Computed values

Task: estimate the PBEsol result for Rb2ZrBrCl5 in I4mm.
Answer: computed band gap 3.15 eV

Q: What does r2SCAN+rVV10 give for KGeTe3 in P-1?
A: The computed band gap is 0.88 eV.

Q: What does PBEsol give for a (001) film of Ag2In (about 12 Å thick ({0001} on the underlying hexagonal axes), with Au for the outermost In)?
A: The computed band gap is 0.00 eV.

Task: estimate the HSE06 result for a (001) film of PtCu4 (about 7 Å thick, with Ag for the outermost Cu).
Answer: computed band gap 0.00 eV

Task: estimate the HSE06 result for CoNiAs(110) surface in F-43m, no. 216 (5.7 Å thick).
Answer: computed band gap 0.00 eV

Q: What does SCAN+rVV10 give for Sn3SiSe5O3 in C2, no. 5?
A: The computed band gap is 0.00 eV.

Q: What does BEEF-vdW give for CaP (calcium monophosphide) in P-62m, no. 189?
A: The computed band gap is 0.51 eV.

Task: estimate the HSE03 result for Li2PbGeS3Se in Cm.
Answer: computed band gap 2.57 eV

Task: estimate the vdW-DF result for FeIr2Pd(11-20) surface in R-3m, no. 166 (6.7 Å thick).
Answer: computed band gap 0.00 eV

Q: What does PBEsol+SOC give for the (111) surface of NbW in Fd-3m (11.1 Å film)?
A: The computed band gap is 0.00 eV.

Task: estimate the r2SCAN result for CaY2Cu6(10-10) surface in P6/mmm, no. 191 (18.8 Å thick).
Answer: computed band gap 0.00 eV

Task: estimate the r2SCAN+rVV10 result for MgSc5Cu3Ni3 in Imm2, no. 44.
Answer: computed band gap 0.00 eV